Calculated properties

compound  symmetry  system  functional  remark  energy of formation [eV/atom]  measured
In6TeS5  -  sheet  LDA  doubtful: it includes the strain energy of another functional's geometry  -0.50  -
silver indium ditelluride  R3m, #160  -  r2SCAN+D3(BJ)  doubtful: it includes the strain energy of another functional's geometry  -0.27  AgInTe2 (I-42d): formation enthalpy = -123 kJ/mol
rock-salt rubidium fluoride  Fm-3m, #225  -  r²SCAN  doubtful: it includes the strain energy of another functional's geometry  -2.87  formation enthalpy = -557.7 kJ/mol, or -2.89 eV/atom (B1, 298.15 K)
NbMoV8Si6  I-42m  -  PBEsol  -  -0.58  -